Simulation summary

When Nb3B4 (Immm) is measured, the work function is 3.88 eV (extrapolated to 0 K from linear high-temperature dependence). Calculations on a (100)-oriented surface of Nb3B4 (Immm) (7.8 Å film) with DFT-PBEsol yield a WF of 4.08 eV.
With DFT-r2SCAN, we obtain for the (110) surface of TiNbVSn (F-43m) (6.8 Å film) (remark: doubtful) a WF of 4.38 eV.
With DFT-r2SCAN, we obtain for a (100)-oriented surface of Ti2NbGe2 (P4/mbm) (6.8 Å film) a WF of 4.07 eV.
With SOGGA, we obtain for a (010)-oriented surface of Y6AuSe5 (C2/m) (6.1 Å film) a WF of 2.96 eV.